Computed values

We ran HSE06 (partly with r2SCAN force constants) + T-matrix and Boltzmann transport on a Cd dopant on a Ga site in monoclinic Ga2O3 (direction-averaged, octahedral Ga position, defect charge -1, N_defect = 1 x 10^20 cm^-3, carrier scattering of phonons omitted) (remark: the same calculation in r2SCAN missed its lab check on dopants that give free carriers; the defect's scattering is probably a little low) and found that its lattice thermal conductivity at room temperature with a boundary scattering length of 20 nm is 5.02 W/m·K, its lattice thermal conductivity at room temperature with a boundary scattering length of 100 nm is 7.64 W/m·K and its lattice thermal conductivity at room temperature with a boundary scattering length of 1000 nm is 11.2 W/m·K.
We ran r2SCAN + T-matrix and Boltzmann transport on a K dopant on a C site in 4H-CSi (4H phase, 1×10²⁰ defects/cm³ on C h sites, +1 charge state, spin moment 2 μB each, excluding scattering by free carriers, isotropic average) (remark: this method missed its lab check on dopants that give free carriers; the defect's scattering is probably a little low; leaves out scattering by the defect's spin or reorientation) and found that its lattice thermal conductivity at room temperature with a boundary scattering length of 20 nm is 23.7 W/m·K, its lattice thermal conductivity at room temperature with a boundary scattering length of 100 nm is 49.0 W/m·K and its lattice thermal conductivity at room temperature with a boundary scattering length of 1000 nm is 82.8 W/m·K.